First-principles data

Within ωB97X-D3(BJ), the addition channel of the gas-phase WO₂Cl₂ + SiH₄ reaction leading to WH(O)(SiH₃O)Cl₂ is found to have a q_Hirshfeld(W) in the first reactant of 0.78 e, a length of the reacting Si–H bond in the second reactant of 1.48 Å, a Mayer bond order (MBO) of the reactive Si–H bond in the second reactant of 0.96 and a Hirshfeld charge at the Si center of the second reactant of 0.29 e. the addition channel of the gas-phase WO₂Cl₂ + NH₃ reaction leading to W(NH₂O)(OH)Cl₂ was studied in ωB97X-D3(BJ), where its q_Hirshfeld(W) in the first reactant equals 0.78 e, its length of the reacting H–N bond in the second reactant equals 1.01 Å and its Mayer bond order (MBO) of the reactive H–N bond in the second reactant equals 1.00. Within ωB97X-D3(BJ), the gas-phase addition WO2Cl2 + HCHO → W(HCOO)(OH)Cl2 is found to have a q_Hirshfeld(W) in the first reactant of 0.78 e, a length of the reacting H–C bond in the second reactant of 1.12 Å and a Mayer bond order (MBO) of the reactive H–C bond in the second reactant of 0.94. the addition channel of the gas-phase WO₂Cl₂ + H₂ reaction leading to WH(O)(OH)Cl₂ was studied in ωB97X-D3(BJ), where its q_Hirshfeld(W) in the first reactant equals 0.78 e, its H-H bond length (reacting bond, second reactant) equals 0.76 Å and its Mayer bond order (MBO) of the second reactant's reacting H–H bond equals 1.00. the gas-phase oxidative addition WCp2 + SiH2Cl2 → WH(SiHCl2)Cp2 was studied in ωB97X-D3(BJ), where its q_Hirshfeld(W) in the first reactant equals 0.20 e, its length of the reacting Si–H bond in the second reactant equals 1.47 Å, its Mayer bond order (MBO) of the reactive Si–H bond in the second reactant equals 0.94 and its Hirshfeld charge at the Si center of the second reactant equals 0.35 e. the vapor-phase conversion of W(CO)₅ into WH(CH₃)(CO)₅ via CH₄ oxidative addition was studied in ωB97X-D3(BJ), where its q_Hirshfeld(W) in the first reactant equals 0.13 e, its length of the reacting C–H bond in the second reactant equals 1.10 Å, its Mayer bond order (MBO) of the reactive C–H bond in the second reactant equals 1.00 and its Hirshfeld charge at the C center of the second reactant equals -0.17 e. Within ωB97X-D3(BJ), the vapor-phase conversion of W(CO)₅ into W(NH₂)₂(CO)₅ via N₂H₄ oxidative addition is found to have a q_Hirshfeld(W) in the first reactant of 0.13 e, a N-N bond length (reacting bond, second reactant) of 1.42 Å, a Mayer bond order (MBO) of the second reactant's reacting N–N bond of 1.08 and a Hirshfeld charge q(N) at the reaction centre of the second reactant of -0.23 e.